We ran AK13 on a Ta-on-Zn substitution in zinc tin antimonide (space group I-42d) (1 out of 8) (remark: doubtful) and found that its total magnetization of the cell is 2.986 μ_B.